Calculated properties

The B_Ga-Ga_As associate in zinc-blende gallium arsenide (F-43m) (charge +1, spin 1/2, about Cs symmetry, nucleus: As with 4 Ga at 2.44 to 2.47 Å, 4.04 Å from the atom with the most spin, mean of 2 alike) was studied in PBEsol on HSE06 geometries (remark: probably depends on the cell's size), where its quadrupole coupling constant e²qQ/h of ⁷⁵As equals 16.0 MHz and its spin density integrated over the atom's Voronoi cell equals 0.063 electrons.